## CrZr3N4 (R-3m, #166), on the lattice of CrNb3N4
PBE results
remark: doubtful
density of states within about 0.2 eV of the Fermi energy: 0.256 states/eV per atom
largest atomic spin magnetic moment: 2.031 μB

## Ir2PdNiSi4 (Pm)
MACE-MPA-0 (machine-learned potential) results
ΔE_f: -0.59 eV per atom

## Al8P7As (Cm, #8)
PBEsol results
atomic volume: 21.3 Å³ per atom

## CaMnIrP2 (I-4m2, #119)
PBEsol results
density of states within about 0.2 eV of the Fermi energy: 0.457 states/eV per atom

## Pt2Al3 (P-3m1, #164), -2.4% biaxial strain in the (0001) plane
optB86b-vdW results
atomic volume: 15.7 Å³ per atom

## NbWMo2S8 (Pmm2, #25), -3% biaxial strain in the (010) plane
optB88-vdW results
calculated band gap: 0.00 eV

## Zr10SiAsSb6 (P-31m), +2% uniaxial strain along [0001]
PBE results
density of states within about 0.4 eV of the Fermi energy: 0.496 states/eV per atom

## Hf2ZrNbO8 (P-4m2)
MACE-MPA-0 (machine-learned potential) results
minimum optical phonon frequency ω_min at the Γ point (imaginary modes negative): -36.24 1/cm